Simulation summary

| Compound | Space group | Theory | Result |
|---|---|---|---|
| NiRu3Cu8 | P-3m1 | HSE06 hybrid DFT | theoretical band gap 0.0 eV |
| Zr₄GaSiC₂ | P-6m2 | DFT (PBEsol) | electronic density of states near the Fermi level (within about 0.2 eV) 0.349 states/eV per atom; G_VRH 98.28 GPa; aggregate Young's modulus Y (VRH) 241.5 GPa; elastic stiffness c11 277.1 GPa; elastic stiffness c12 79.91 GPa; elastic stiffness c13 90.98 GPa |